DFT results

With r²SCAN+rVV10 on rescaled r²SCAN geometries, we obtain for S trapped at a vacancy of Ta in TaC [Fm-3m] (S next to 5 Ta and 6 C, host C displaced off the lattice sites) (remark: not checked against measurements; the small cell strains the interstitial, raising its energy) a binding energy E<sub>b</sub> between the vacancy and the S interstitial (zero-point vibrations omitted, positive if binding is favourable) of 4.29 eV and a vacancy trap binding energy for the sulfur interstitial (attraction positive, r2SCAN ZPVE included) of 4.29 eV.
With r²SCAN+rVV10 on rescaled r²SCAN geometries, we obtain for one S atom captured by the Si monovacancy in MoSi<sub>2</sub> [I4/mmm] (S adjacent to 5 Mo and 9 Si) (remark: not checked against measurements) a binding energy E<sub>b</sub> between the vacancy and the S interstitial (zero-point vibrations omitted, positive if binding is favourable) of 7.40 eV and a vacancy trap binding energy for the sulfur interstitial (attraction positive, r2SCAN ZPVE included) of 7.42 eV.
Calculations on one S atom captured by the Zr monovacancy in ZrN [Fm-3m] (nearest neighbors of S: 1 N) with r²SCAN+rVV10 on rescaled r²SCAN geometries (remark: not checked against measurements; the lowest interstitial has a host atom off its site, which may take a high barrier to reach; in the undisturbed crystal it would dissolve less, bind to vacancies much more strongly and perhaps move faster; the small cell strains the interstitial, raising its energy) yield a binding energy E<sub>b</sub> between the vacancy and the S interstitial (zero-point vibrations omitted, positive if binding is favourable) of 1.93 eV and a vacancy trap binding energy for the sulfur interstitial (attraction positive, r2SCAN ZPVE included) of 1.95 eV.
With r²SCAN+rVV10 on rescaled r²SCAN geometries, we obtain for one S atom captured by the O monovacancy in IrO<sub>2</sub> [P4<sub>2</sub>/mnm] (S adjacent to 3 Ir and 1 O) (remark: not checked against measurements) a binding energy E<sub>b</sub> between the vacancy and the S interstitial (zero-point vibrations omitted, positive if binding is favourable) of 5.42 eV and a vacancy trap binding energy for the sulfur interstitial (attraction positive, r2SCAN ZPVE included) of 5.44 eV.